Simulation summary

At the PBE+D3(BJ) level, InGaSSe (No. 156) (under biaxial strain of +3.6% in the (0001) plane, other dimensions fixed) shows a lowest q = 0 optical phonon frequency ν_opt (minus sign if imaginary) of 17.99 1/cm. According to SevenNet-0 (machine-learned potential), InAl4BN6 (No. 156) has a lowest q = 0 optical phonon frequency ν_opt (minus sign if imaginary) of 15.40 1/cm. At the PET-OMat-S (machine-learned potential) level, Fe2Ir3PdNi2 (No. 25) (remark: not the ground state) shows a lowest q = 0 optical phonon frequency ν_opt (minus sign if imaginary) of 98.41 1/cm. According to PBE+D3(BJ), trigonal tellurium (No. 152) has a lowest q = 0 optical phonon frequency ν_opt (minus sign if imaginary) of 81.62 1/cm. According to PBE, InScAl2O6 (No. 14) has a lowest q = 0 optical phonon frequency ν_opt (minus sign if imaginary) of -79.21 1/cm. At the PET-MAD-S 1.6 (machine-learned potential) level, SnGeO4 (No. 65) (-1.5% axial strain in the [001] direction) shows a lowest q = 0 optical phonon frequency ν_opt (minus sign if imaginary) of 126.4 1/cm. According to PET-OMat-S (machine-learned potential), Pt5InPb (No. 123) has a lowest q = 0 optical phonon frequency ν_opt (minus sign if imaginary) of 60.33 1/cm. At the SevenNet-0 (machine-learned potential) level, Mn2SSe (R-3m) (+4.5% biaxial strain in the (0001) plane) shows a lowest q = 0 optical phonon frequency ν_opt (minus sign if imaginary) of 100.6 1/cm. At the PBE level, Mg2CdZnS4 (No. 6) shows a lowest q = 0 optical phonon frequency ν_opt (minus sign if imaginary) of 55.90 1/cm and an orientationally averaged electronic relative permittivity εr,∞ of 4.905. At the Stillinger-Weber (force field) level, zinc-blende ZnS (No. 216) (+1.5% (001) biaxial strain) shows a lowest q = 0 optical phonon frequency ν_opt (minus sign if imaginary) of 466.9 1/cm. At the PET-MAD-S 1.6 (machine-learned potential) level, Sn5C4Ge (No. 160) (remark: doubtful: it relaxed to a cell whose proportions differ from the given one's by over 8%) shows a lowest q = 0 optical phonon frequency ν_opt (minus sign if imaginary) of 40.46 1/cm. According to PBE, thallium arsenic selenide (No. 160) has a lowest q = 0 optical phonon frequency ν_opt (minus sign if imaginary) of 17.21 1/cm. At the GFN1-xTB (tight binding) level, PbSi4C5 (No. 160) shows a lowest q = 0 optical phonon frequency ν_opt (minus sign if imaginary) of 79.99 1/cm. According to MACE-MPA-0 (machine-learned potential), Ba2ZrSnSe6 (No. 123) has a lowest q = 0 optical phonon frequency ν_opt (minus sign if imaginary) of -68.48 1/cm. At the AM05 level, Al2NP (P3m1) (-1% biaxial strain in the (0001) plane) shows a lowest q = 0 optical phonon frequency ν_opt (minus sign if imaginary) of 145.1 1/cm. According to PET-OMAD-S (machine-learned potential), Cd2GeSiN4 (No. 4) has a lowest q = 0 optical phonon frequency ν_opt (minus sign if imaginary) of 88.81 1/cm. According to PBE, Li3Pb (No. 225) (constrained to the Li3Ge lattice) has a lowest q = 0 optical phonon frequency ν_opt (minus sign if imaginary) of 260.9 1/cm. At the MACE-MPA-0 (machine-learned potential) level, lead metastannate (No. 221) (constrained to the PbTiO3 lattice) shows a lowest q = 0 optical phonon frequency ν_opt (minus sign if imaginary) of -83.66 1/cm. At the PET-OMat-S (machine-learned potential) level, La3AlGe (No. 221) shows a lowest q = 0 optical phonon frequency ν_opt (minus sign if imaginary) of -66.96 1/cm. According to rev-vdW-DF2, bismuth trisulfide (No. 166) (-1.5% (0001) biaxial strain) has a lowest q = 0 optical phonon frequency ν_opt (minus sign if imaginary) of 42.94 1/cm. According to PBEsol, GaAlN2 (No. 160) (sheared by +2.25% between the [11-20] and [1-100] axes) has a lowest q = 0 optical phonon frequency ν_opt (minus sign if imaginary) of 174.8 1/cm. At the PBE level, ZrAlB4 (Pmmm) (+2% biaxial strain in the (001) plane) shows a lowest q = 0 optical phonon frequency ν_opt (minus sign if imaginary) of 118.7 1/cm. Experiment gives unstrained LuAlO3 (Pnma) a refractive index of 1.94 (single crystal, at 365 nm, Ce-activated). At the PBE level, lutetium orthoaluminate (No. 161) (constrained to the InAlO3 lattice) shows a lowest q = 0 optical phonon frequency ν_opt (minus sign if imaginary) of 125.3 1/cm, an orientationally averaged electronic relative permittivity εr,∞ of 3.878, a long-wavelength index of refraction (isotropic average) of 1.969 and a birefringence (ne − no) of -0.023. At the PBEsol level, Ga3AsSb2 (No. 119) shows a lowest q = 0 optical phonon frequency ν_opt (minus sign if imaginary) of 51.24 1/cm.